DFT results

crystal  space group  case  functional  remark  defect formation energy [eV]
BBrN$_{2}$Sr$_{2}$  No. 166  neutral Sr vacancy, 24-atom supercell, referenced to the pure elements  GGA-PBE  doubtful: it includes the strain energy of another functional's geometry  6.27